Computed values

## monoclinic Ag2CO3, +3.6% shear strain between [100] and [010]
PBE results
mean distance to the nearest neighbour: 1.604 Å
shortest distance from O to its first shell of neighbours: 1.295 Å
longest distance from O to its first shell of neighbours: 1.313 Å

## monoclinic HfW2O6 (C2, No. 5), on the lattice of HfTi2O6
PBEsol results
mean distance to the nearest neighbour: 1.871 Å
mean distance from the W site to its 4 nearest neighbours: 1.868 Å